{"formula": "MgO2", "sg": "Cmcm", "xc": "PBEsol", "wavenumber of the lowest-lying optical phonon at the Brillouin zone centre (negative if imaginary) [cm⁻¹]": -144.7}
{"formula": "Ti2Cu3Ag", "sg": "P-6m2", "xc": "PET-OMAD-S (machine-learned potential)", "polycrystalline shear wave velocity [km s⁻¹]": 2.469, "θ_D from elastic constants [K]": 344.7}